compound  symmetry  system  theory  remark  substitution energy E_sub [eV]
beta-Si3N4  -  O substituting for N (ON) (site 1 of 2), 1 in 16  PBE+D3(BJ)  doubtful: it includes the strain energy of another functional's geometry  1.55
ZrTaTe4  P-3m1  Cr substituting for Ta (CrTa), 1 in 4  rev-vdW-DF2  -  0.46
SiGe  P63mc  Bi substituting for Ge (site 1 of 2), 1 in 16  DFT-LDA  doubtful: it includes the strain energy of another functional's geometry  1.47
Ti2MoCN2  P-6m2  P substituting for N (PN), 1 in 8  DFT (PBE)  doubtful: it includes the strain energy of another functional's geometry  2.10
GaSb  -  Sn substituting for Ga (SnGa), 1 in 16  PET-OMat-S (machine-learned potential)  -  0.58
HgS  P63mc  Ga substituting for Hg (site 2 of 3), 1 in 18  DFT (PBE)  -  -0.94
ordered Ge0.5Si0.5C  P-6m2  Ga substituting for Ge (GaGe), 1 in 9  r2SCAN+D3(BJ)  doubtful  1.18
SiGe5C6  P31m  P substituting for C (site 2 of 3), 1 in 18  AM05  doubtful: it includes the strain energy of another functional's geometry  2.04
cubic diamond (C)  -  substitutional F atom (FC), 1 in 32  WC  -  6.88
AuZnGa  P31m  Cu substituting for Au (CuAu) (next to 6 Ga and 3 Zn), 1 in 9  rVV10  doubtful: it includes the strain energy of another functional's geometry  0.22
InGaAl2N4  P-42m  Ge substituting for Ga (GeGa), under +1% of biaxial strain in the (001) plane, 1 in 4  DFT (PBEsol)  doubtful  1.82
VIr3  I4/mmm  Cu substituting for Ir (site 2 of 2), 1 in 24  DFT (PBEsol)  doubtful  0.70
KNa3In2Al2  P-4m2  Pb substituting for In (site 2 of 2), 1 in 8  PET-OMat-S (machine-learned potential)  -  -0.13
Cu2GaScO4  P-3m1  Zn substituting for Ga (ZnGa), 1 in 4  DFT (PBEsol)  -  1.70
AlB2-type TaB2  -  Zr substituting for Ta (ZrTa), under +0.75% of biaxial strain in the (0001) plane, 1 in 8  DFT (PBEsol)  doubtful: it includes the strain energy of another functional's geometry  -1.26
CoNiSi4  P4/mmm  Mn substituting for Co (MnCo), 1 in 4  DFT-LDA  doubtful: it includes the strain energy of another functional's geometry  1.19
VSiC2  P3m1  Ga substituting for Si (site 2 of 2), 1 in 8  DFT-LDA  doubtful: it includes the strain energy of another functional's geometry  1.55
HfZr4O10  I4/m  V substituting for Hf, 1 in 4  DFT (PBE)  doubtful  4.88
LiAg2Ga  Fm-3m  Cd substituting for Ag, 1 in 16  PET-OMat-S (machine-learned potential)  -  0.11
Ga4P2AsSb  Amm2  Ge substituting for As (GeAs), 1 in 4  DFT-LDA  doubtful: it includes the strain energy of another functional's geometry  0.86
ordered WSe0.25Te1.75  P3m1  Nb substituting for W (NbW) (site 2 of 4), 1 in 12  rVV10  -  -1.08
Ga4Al3As7  Cm  Be substituting for Al (BeAl) (site 2 of 3), 1 in 6  PET-MAD-S 1.6 (machine-learned potential)  -  0.83
GeBi2Sb2Te7  P3m1  Cl substituting for Te (ClTe) (site 2 of 7), 1 in 21  rev-vdW-DF2  doubtful  -0.28
Sc2ZnSnO6  R3  Bi substituting for Sn (BiSn), 1 in 4  DFT (PBEsol)  -  2.62
rutile GeO2  -  P substituting for O (PO), 1 in 16  MACE-MPA-0 (machine-learned potential)  -  7.21
TiSiC2  P3m1  As substituting for C (AsC) (site 6 of 6), 1 in 18  DFT (PBE)  doubtful: it includes the strain energy of another functional's geometry  1.28
ThPt2  Fd-3m  La substituting for Th (LaTh), 1 in 8  r2SCAN meta-GGA  -  -0.24
Sc4AlN5  R-3m  C substituting for N (site 3 of 3), 1 in 20  DFT (PBE)  doubtful: it includes the strain energy of another functional's geometry  3.79
ordered Hf0.25Ti0.75Si2  C2  As substituting for Si (AsSi) (next to 2 Si and 4 Ti), 1 in 24  MS2  doubtful: it includes the strain energy of another functional's geometry  0.33
BaMg2Tl  Fm-3m  Hg substituting for Tl (HgTl), 1 in 8  r2SCAN+D4  doubtful: it includes the strain energy of another functional's geometry  -0.15
1T-CrTe2  P-3m1  Se substituting for Te, 1 in 18  DFT-LDA  doubtful: it includes the strain energy of another functional's geometry  -0.46
Nb2WMoSe8  Pmm2  Cl substituting for Se (ClSe) (site 2 of 4), 1 in 16  MS2  doubtful: it includes the strain energy of another functional's geometry  -1.02